Computed values

| Formula | Space group | Case | Theory | Remark | Result |
|---|---|---|---|---|---|
| KNa4Cl5 | Immm | neutral H interstitial (H_{i}), 30-atom cell | PBEsol | doubtful | maximum spin magnetic moment on a single atom 0.312 Bohr magnetons |
| Ge3Si | P63mc | (10-10) surface, 10.4 Å film, hydrogen-capped | HSE06@PBE | - | calculated VBM–CBM gap 1.40 eV |